First-principles data

PBEsol gives Sr2CaIn4O9 (space group R32) an electron band mass of 0.29 m_e.
PBEsol predicts that an Au5 Cu6 Mn1(001) slab (space group Immm) (17.8 Å thick film) has a γ_surf of 1.4 J/m².
r2SCAN predicts that substitutional Ga on the Al site in Al1 Hf1 Pt1 Rh1 (space group I-4m2) (1 of 8 replaced) has a substitution energy E_sub of 0.4 eV.
r2SCAN gives substitutional Si on the Ga site in Al1 Ga2 Pt2 (space group P-3m1) (1 of 18 replaced) a mean density of states in a window of roughly ±0.4 eV centred on EF of 0.181 states/eV per atom.
DD-RSH-CAM gives zircon-type LuVO4 (space group I41/amd) a calculated widest DOS gap near the Fermi level EF of 6.056 eV and a calculated highest occupied to lowest unoccupied eigenvalue gap of 6.056 eV. Experimentally, LuVO4 (I41/amd) has a band gap of 3.8 eV (single crystal).
PBEsol predicts that a Cd3 Hg1 S3 Se1(010) slab (space group Cm) (4.2 Å thick film) has a γ_surf of 0.3 J/m².
HSE06 gives substitutional S on the Br site (3-fold site) in Br4 Ca1 Li2 (space group C2/m) (1 of 20 replaced) a cell parameter a of 13.88 Å, a unit-cell edge length b of 4.303 Å, a lattice parameter c of 7.092 Å, a mean shortest interatomic distance from the doping site of 2.412 Å and a change in average atomic volume of -0.131 %.
v2-sregTM predicts that a Bi1 Mo1 Ti4(110) slab (space group C2/m) (12.9 Å thick film) has a mean density of states in a window of roughly ±0.2 eV centred on EF of 0.882 states/eV per atom.
PBEsol gives a Co2 Sc2 Zn1(100) slab (space group Immm) (5.9 Å thick film) a γ_surf of 1.9 J/m².
r2SCAN+SOC predicts that a neutral Pt monovacancy (next to 4 Al and 4 Cu) in Al3 Cu3 Pt4 (space group P3m1) (30 atoms/cell) has a mean density of states in a window of roughly ±0.4 eV centred on EF of 0.360 states/eV per atom.
GAM predicts that substitutional Mo on the Ti site in Ba2 Fe1 O6 Ti1 (space group Fm-3m) (1 of 4 replaced) has a mean density of states in a window of roughly ±0.4 eV centred on EF of 0.196 states/eV per atom, a spin polarisation of the electronic states near the Fermi level of 49.34 %, a cell spin magnetic moment of 18 μB and a largest single-site spin moment (m_max) of 3.785 μB.
PBEsol predicts that a Ge1 La1 Ti1(100) slab (space group P4/nmm) (10.3 Å thick film) has a γ_surf of 1.4 J/m².